Computed values

α-cristobalite SiO2(101) with 4.9 Q³ silanols/nm², surface O atom (bonded to Si, and to Al of the adsorbate; 0.4 Å below the adsorbate-free surface's top heavy atom) beside the adsorbed product of the step O-AlMe(OiPr)* + NH3 → O-Al(NH2)(OiPr)* + CH4 (earlier: AlMe2(OiPr) monomer binds at O-H and loses Me as CH4), adsorption density 0.61 nm⁻² by r2SCAN+rVV10 (remark: the product may have lower forms) → bonded O–Si distance 1.59 Å, substrate–adsorbate bond distance d(O–Al) 1.72 Å